DFT results

## Ge₃Si₃N₈ [R3, #146]
PBE+rVV10L results
calculated band gap: 3.07 eV

## hafnium zirconate (HfZrO₄) [P-4m2, #115], at a pressure of 12 GPa
AM05 results
lowest optical phonon at the zone centre (negative if imaginary): 132.6 cm⁻¹